## AgBa2F2LiTe2 in P-4m2
PBEsol results
theoretical bandgap energy: 2.00 eV

## MAX-phase GaNTi2, under uniaxial strain of +0.75% in the [0001] direction
LDA results
theoretical bandgap energy: 0.00 eV

## Ba2O6SbTl in Fm-3m, -4.5% biaxial strain in (001), no Poisson relaxation
r2SCAN results
theoretical bandgap energy: 0.99 eV

## Y2Pt3PdAl2 in P3m1, -1.5% uniaxial strain along [0001]
vdW-DF2 results
theoretical bandgap energy: 0.00 eV

## YLuN2 in P-3m1, at 4 GPa
HSE06 results
theoretical bandgap energy: 0.93 eV

## As5P, atomically thin sheet, +1.5% in-plane biaxial strain
PBEsol results
remark: doubtful: the k-points may have missed a band edge, or a crossing of bands
theoretical bandgap energy: 0.36 eV

## Co2La2Pb in R-3m, constrained to the La2Co2Ge lattice
HSE06 results
theoretical bandgap energy: 0.00 eV

## PtS6Se2W3 in C2/m
HSE06 results
theoretical bandgap energy: 0.00 eV

## Sr2BiTaO6 in Fm-3m
r2SCAN results
theoretical bandgap energy: 2.64 eV

## zircon-type gadolinium orthovanadate, under uniaxial strain of -2.4% in the [001] direction
HSE06 results
theoretical bandgap energy: 4.51 eV

## CO2 in P42/mnm, at 0.5 GPa
PBEsol0 results
theoretical bandgap energy: 9.05 eV

## carbon diselenide in P42/mnm
vdW-DF3-opt2 results
theoretical bandgap energy: 2.15 eV

## ferrous molybdate in Cmcm
r2SCAN results
theoretical bandgap energy: 0.00 eV

## CaCu2AsSb in P3m1
HSE06 results
theoretical bandgap energy: 0.00 eV

## Li2MnO6Te in R3, parallel spin configuration
HSE06 results
theoretical bandgap energy: 2.89 eV

## tellurium(IV) oxide in Fdd2
PBEsol results
theoretical bandgap energy: 3.35 eV
expt.: TeO2 (amorphous): optical gap 3.44 eV

## Hg4MgS3Te2 in R3m
HSE06 results
theoretical bandgap energy: 0.00 eV

## Ag8In5Ni in Amm2, -1% (001) biaxial strain
r2SCAN results
theoretical bandgap energy: 0.00 eV

## TiSn2S4Se2 in C2/m
B1WC results
theoretical bandgap energy: 0.81 eV

## ordered GeTe0.5Se0.5 in P4/mmm, under uniaxial strain of +0.5% in the [110] direction
r2SCAN+rVV10 results
theoretical bandgap energy: 0.00 eV

## TiAgCuAl in F-43m, on the lattice of ScAgCuAl
SCAN results
theoretical bandgap energy: 0.00 eV

## LaMg3Sc2 in P4/mmm
r2SCAN results
theoretical bandgap energy: 0.00 eV

## Al2B2InP5 in C2221
PBEsol results
theoretical bandgap energy: 0.40 eV

## Hg2SSe2TeZn2 in Amm2
MS2 results
theoretical bandgap energy: 0.00 eV

## Au2CrPt9 in P4/mmm
LDA results
theoretical bandgap energy: 0.00 eV

## Pt6ZnSb in P4/mmm
LDA results
theoretical bandgap energy: 0.00 eV

## rocksalt chromium monocarbide, -3% biaxial strain in (001), no Poisson relaxation
AM05 results
theoretical bandgap energy: 0.00 eV

## CuAs2O4 in P42/mbc, +1.5% biaxial strain in the (110) plane
PBE0 results
theoretical bandgap energy: 4.23 eV

## AgCa2CuLa2Pd2 in Cm, under an applied pressure of 0.5 GPa
MS-B86bl results
theoretical bandgap energy: 0.00 eV

## chalcopyrite magnesium germanium diarsenide
HSE12s results
theoretical bandgap energy: 1.56 eV

## NaHoO2 in C2/m, P2/m order with 50% unlike pairs
HSEsol results
theoretical bandgap energy: 5.18 eV

## BaMgZn2 in R3m
OFR2 results
theoretical bandgap energy: 0.00 eV